Calculated properties

Calculations on CsCaCo2Cl8 [P-1] with r²SCAN+U+rVV10 yield an EFG tensor eigenvalue Vzz for Cs of 2.26 ×10²¹ V/m², a Cs-site field-gradient asymmetry parameter of 0.35, a magnitude of e²qQ/h at the Cs site of 0.188 MHz, a highest pure quadrupole resonance frequency of cesium of 0.040 MHz, an EFG tensor eigenvalue Vzz for Ca of -0.29 ×10²¹ V/m² and a Ca-site field-gradient asymmetry parameter of 0.52.
With r²SCAN, we obtain for ordered BaPt2Ga1.5Al0.5 [P-4m2] an EFG tensor eigenvalue Vzz for Ba of -1.20 ×10²¹ V/m², a Ba-site field-gradient asymmetry parameter of 0.04, a magnitude of e²qQ/h at the Ba site of 6.86 MHz, a highest pure quadrupole resonance frequency of barium of 3.43 MHz, an EFG tensor eigenvalue Vzz for Al of -0.28 ×10²¹ V/m² and an Al-site field-gradient asymmetry parameter of 0.00.